erniggliite (As2S6SnTl2), neutral Tl vacancy defect, 33-atom cell by DFT (r2SCAN) -> net spin magnetization integrated over the cell 1 μ_B, largest on-site spin moment 0.060 μ_B
Hf2CN (Pmmn), (010) surface, 9.2 Å film by PW91 -> DOS within ~0.2 eV of EF 0.148 states/eV per atom
Ti2HfCN2 (Imm2) by PET-OMat-S (machine-learned potential) -> bulk modulus B0 251 GPa
CuGaSTe (No. 6) by PBE+D3(BJ) -> unit-cell edge length a 6.483 angstrom, unit-cell edge length b 3.532 angstrom, c 8.387 angstrom, theoretical density 5.138 g cm⁻³, avg. NN distance rNN 2.381 angstrom, β angle of the conventional unit cell 99.67 °
CdI2-type iron dibromide, atomically thin sheet, 2 layers by rev-vdW-DF2 -> avg. NN distance rNN 2.602 angstrom, z_max − z_min of the atomic positions 9.244 angstrom, mean interlayer d-spacing 6.225 angstrom
PbSr (No. 63), (010) surface, 6.1 Å film by DFT-PBE (remark: doubtful: it includes the strain energy of another functional's geometry) -> γ_surf 0.3 J/m²
SnGeO4 (P21/c), (010) surface, 9.9 Å film by DFT-PBEsol -> calculated Eg 1.0 eV
ordered SnGeTe1.5S1.5 (No. 4) by rVV10 -> enthalpy of formation -0.3 eV atom⁻¹